{"compound": "a-InGaO (In:Ga = 2:1)", "system": "O atom (bonded to 4 In at 2.17 to 2.24 Å), non-defective cell, melt-quench realization 3", "method": "LAK on r2SCAN geometries", "remark": "such values missed their lab check; a learned potential made the glass", "NQCC C_Q for ¹⁷O [MHz]": -2.81}